Calculated properties

Interstitial F (2.0 Å into the amorphous Al2O3 from the electrode's outer plane; nearest its centre are F at 0.0 Å, Al at 1.7 Å and Ta at 2.2 Å) in a stack of amorphous Al2O3 capacitor with TaN(001) electrodes and 4.8 excess O atoms per nm² was studied in PBEsol on r²SCAN geometries (remark: atoms' shifts narrowly missed their lab check; one small model of the interface; the stack has a lower, rebuilt form), where its defect-induced initial-state Al 2p CLS of a single atom at 3.4 Å from the centre of the defect equals -0.07 eV, its defect-induced initial-state Ta 4f CLS of a single atom at 3.4 Å from the centre of the defect equals 0.11 eV and its defect-induced initial-state N 1s CLS of a single atom at 3.5 Å from the centre of the defect equals -0.17 eV.